First-principles data

* SiO2 on Si3N4, added Se atom (bonded to 2 Si at 2.09 to 2.24 Å with an angle of 96°; 4.2 Å into the amorphous Si3N4 from the interface) at an N dangling bond (backed by two Si) with Se in place of the N (charge 0; 4.2 Å into the amorphous Si3N4 from the interface) in a stack: PBEsol ΔSCF on HSE06 geometries (remark: atoms' shifts narrowly missed their lab check; one small model of the interface) Se 3d binding energy relative to gas-phase H2Se (solid referenced to the valence band maximum of amorphous Si3N4, gas to the vacuum level) -8.55 eV